ZrHfFe2Mn2Si4 in No. 21
functional: AM05
magnetic moment: 0.75 μ_B/atom

CrPd3 in Pm-3m, on the lattice of CrRh3
functional: r²SCAN
lowest optical phonon frequency at Γ (imaginary shown as negative): 165.7 cm-1

ScCu2Sn3 in P6/mmm
functional: MS-B86bl
average volume per atom: 21.6 Å^3/atom

ordered FeSn0.5Si1.5 in No. 107
functional: RPA@PBEsol
remark: doubtful: it includes the strain energy of another functional's geometry
formation energy referenced to the P4/mmm phases of FeSi2 and FeSn2: 104.3 meV/atom

Ag2SbOF5 in No. 44
functional: AM05
average volume per atom: 19.6 Å^3/atom

AlTi in No. 62
functional: r2SCAN-L
density of states within about 0.4 eV of the Fermi energy: 0.669 states/eV per atom

YRuCu in Imma
functional: HSE
density of states within about 0.2 eV of the Fermi energy: 0.457 states/eV per atom

Ti4CN3 in Amm2
functional: HSE
computed VBM–CBM gap: 0.00 eV

Hf2SSe2Te in No. 156, lattice fixed to that of Ge2SSe2Te
functional: DFT-LDA
density of states within about 0.2 eV of the Fermi energy: 0.256 states/eV per atom

Mg2NbN3 in C2/m
functional: r²SCAN
ΔHf: -1.22 eV per atom

Al4Cu in No. 166
functional: HSE
average volume per atom: 15.3 Å^3/atom

epsilon-HfH2
functional: GGA-PBEsol
density of states within about 0.4 eV of the Fermi energy: 0.183 states/eV per atom
highest phonon frequency at q = 0 for the cell used in the calculation: 1387 cm-1